First-principles data

When the neutral point defect Bᵢ in In₃Ir₂Mg₃Rh (space group P-62m) (pure-element reservoirs, 27-atom supercell) is calculated with r2SCAN, the energy of formation is -0.80 eV.

We ran PET-MAD-S 1.6 (machine-learned potential) on a neutral Y vacancy (14-fold site) in Mg3Y4Ir (space group P4/mmm) (32-atom cell, from the pure elements) and found that its energy of formation is 1.64 eV.

We ran r2SCAN on the neutral point defect V_{Rb} in Cl₃RbSn (space group R-3) (pure-element reservoirs, 30-atom supercell) and found that its energy of formation is 4.38 eV.

We ran SG4 on the neutral point defect Si_{Ge} (site 6 of 7) in Ge₇Si (space group Pm) (32-site supercell, μ_Si at the Si-rich limit) (remark: doubtful: it includes the strain energy of another functional's geometry) and found that its energy of formation is 0.06 eV.